Calculated properties

- hexagonal yttrium palladium aluminum silicide (Y3PdAl3Si2) [P-62m], (10-10) face, d_slab = 11.8 Å: DFT-PBEsol density of states N(E) averaged over approximately EF ± 0.2 eV 0.310 states/eV per atom
- hexagonal Ce-Rh-Pb compound CeRhPb [P-62m], (10-10) face, d_slab = 6.5 Å: PET-OMat-S (machine-learned potential) surface formation energy 0.73 J m⁻²
- orthorhombic tin zinc oxide (Sn2ZnO3) [Pmn21], neutral vacant O site (next to 2 Sn and 1 Zn), 24 atoms per supercell, pure elements as reference: DFT-HSE06 (remark: doubtful: it includes the strain energy of another functional's geometry) formation energy 3.43 eV
- trigonal CrSeBr [P3m1], 2D form, 3 ML: HSEsol maximum local spin moment 3.224 μ_B
- 1T-PtTe2, Ti-on-Pt substitution, 16.7% Ti-doped: DFT-PBEsol density of states N(E) averaged over approximately EF ± 0.4 eV 0.495 states/eV per atom, electron spin polarization in an energy window around EF 10.88 %, total spin magnetic moment of the cell 0.465 μ_B, maximum local spin moment 0.365 μ_B
- trigonal Ti-Nb-Pt compound Ti4Nb3Pt2 [P-3m1]: DFT-PBEsol bulk elastic modulus 187 GPa
- tetragonal In7As5Sb2 [I-4m2], neutral As on the Sb site, 28 atoms per supercell, pure elements as reference: MS0 (remark: doubtful: it includes the strain energy of another functional's geometry) formation energy -0.33 eV
- Ti-Zn-Bi compound TiZnBi, (001) surface slab, ~14 Å slab cut parallel to {001} of the tetragonal parent structure, with Sb occupying the outermost Bi sites: DFT-PBEsol ⟨dNN⟩ 2.773 Å, distance between the outermost atomic planes 10.98 Å, dNN between a substituted site and the rest of the film 2.934 Å
- hexagonal potassium zinc antimonide (KZnSb) [P-6m2], In-on-Zn substitution, substituted fraction x = 1/8: DFT-HSE06 calculated maximum bandgap in the neighbourhood of the Fermi energy 0.723 eV, calculated energy gap between occupied and unoccupied states 0.000 eV
- orthorhombic GaB4As5 [Imm2], (100) face, d_slab = 3.5 Å: DFT-HSE06 electron affinity 3.84 eV
- orthorhombic Ag2SeO4 [Fddd], (001) face, d_slab = 6.3 Å: BLYP+D3(BJ) (remark: doubtful: it includes the strain energy of another functional's geometry) surface formation energy 0.67 J m⁻²
- Y3PTe2 [P-3m1], (10-10) surface, 3.6 Å film: DFT-r2SCAN surface formation energy 0.98 J m⁻²